DFT results

Task: estimate the HISS + transition-state theory with a kT/h prefactor result for Si dangling bond back-bonded to two N and one O near the Si₂N₂O/Si(001) interface (3.4 Å into the amorphous Si2N2O from interface 2, total charge 0, reaction: Si-F + H2O → Si-OH + HF) (remark: one path at one site in one model; not checked against measurements).
Answer: log10 of the forward rate constant (s⁻¹) from the ZPE-corrected barrier at 125 °C -6.5 and log10 of the forward rate constant (s⁻¹) from the ZPE-corrected barrier at 400 °C 1.7

Q: What does rev-vdW-DF2 give for the Si-terminated PtSi(011) slab with B substituted at one Si site 3.1 Å below the surface (axes b < a < c)?
A: The vertical position of B above the clean surface's outermost atoms is -3.03 Å, the displacement Δr of B from its nominal lattice site is 0.35 Å, the shortest d(B–Pt) is 2.15 Å, the Bader effective charge of B is 0.40 e and the max. host atom displacement is 0.34 Å.

Task: estimate the r²SCAN+rVV10 result for an O atom (in CO2; bonded to C, and to Si of the surface) of reacted CO2 (inserted into a surface Si-O bond) on dehydrated amorphous SiO₂ with strained, exposed Si sites and 1.4 free OH/nm² (coverage 0.69 per nm²) (remark: one small patch, and a learned potential made the glass; the surface is metastable, as it has a lower form; other products may be lower).
Answer: interatomic distance between bonded O and C atoms 1.34 Å, oxygen–silicon bond distance to the surface 1.66 Å and height z (z = 0 at the top heavy atom of the adsorbate-free surface) -0.1 Å

Q: What does HSE06 on r²SCAN geometries give for a Ga atom (with a share of the trapped electrons; neighbours O at 1.90, 1.90 and 1.96 Å; H at 1.86 Å; nearest metal Ga at 2.43 Å; 1.58 Å from the defect) at an O vacancy holding one H (charge -1; as H on metal; the missing O was bonded to 3 Ga; nearest metals Ga at 1.6 Å, Ga at 1.8 Å, Ga at 2.1 Å, Ga at 3.4 Å and Ga at 3.4 Å) in amorphous Ga-Zn mixed oxide with a molar Ga-to-Zn ratio of 5:1 (remark: such values missed their lab check; a learned potential made the glass; metals trap two of the electrons, and in HSE06 such forms are almost never as stable as charge +1)?
A: The ⁷¹Ga quadrupolar coupling constant C_Q is -21.2 MHz and the EFG tensor asymmetry is 0.12.

Task: estimate the transition-state theory on ωB97M(2)//PBE0-D3(BJ) result for the gas-phase reaction Ta(NtBu)(NEtMe)3 + NH3 → Ta(NtBu)(NH2)(NEtMe)2 + HNEtMe (remark: not checked against measurements; the barrier from the reactants' complex may be much higher).
Answer: log10 of the effective first-order rate constant in s⁻¹ for 100 Pa of coreactant at 200 °C -1.8, log10 of the effective first-order rate constant in s⁻¹ for 100 Pa of coreactant at 300 °C -1.2 and log10 of the effective first-order rate constant in s⁻¹ for 100 Pa of coreactant at 400 °C -0.7

Task: estimate the DLPNO-CCSD(T)/CBS//B3LYP-D4 plus ωB97M-V/SMD solvation result for the aqueous cleavage of the Si-O bond of Si(OH)3-OSi(OH)3 (a cluster model of SiO2) by water (3 further explicit waters, in pure water, associative path) (remark: this method missed its lab check; in ωB97M-V/SMD it lies below a neighboring minimum, so is no barrier from that side).
Answer: ΔG_TS1 vs. isolated reactants (Si–O bond making plus 2 H transfers, T = 25 °C) 88.6 kJ mol⁻¹ and relative Gibbs energy of TS2 (Si-O cleavage and H transfer, 25 °C, separated reactants = 0) 88.4 kJ mol⁻¹

Q: What does scalar-relativistic r²SCAN give for a two-atom system of uncharged Li and Zn in free space (lowest electronic state found, spin-unrestricted)?
A: The mean-square total spin ⟨S²⟩ at a distance of 0.3 Å is 3.75, the mean-square total spin ⟨S²⟩ at a distance of 0.35 Å is 3.75, the mean-square total spin ⟨S²⟩ at a distance of 0.4 Å is 3.75, the mean-square total spin ⟨S²⟩ at a distance of 0.45 Å is 3.75, the mean-square total spin ⟨S²⟩ at a distance of 0.5 Å is 3.75 and the mean-square total spin ⟨S²⟩ at a distance of 0.6 Å is 0.76.

Task: estimate the ωB97M-V with measured sublimation enthalpies and rev-vdW-DF2's formation energy of the solid result for the reaction 2 RuH2(PF3)4(g) + 3 SiH4(g) → Ru2Si3(s) + 8 PF3(g) + 8 H2(g) (remark: this method missed its lab check).
Answer: enthalpy of reaction at 298 K 0.35 eV